Computed values

According to r2SCAN+U, the monoclinic Ni$_{4}$ZnO$_{5}$(31$\bar{2}$) surface [C2/m] (Ni4ZnO5-terminated, with Ni4ZnO5 beneath, from the bulk band edges) has a VBM depth below vacuum of 5.11 eV.
At the r2SCAN level, the (001) surface of TiO2-II [Pbcn] (ending in O over Ti) shows a change in distance of the outermost O atoms from the slab midplane on relaxation of -0.04 Å.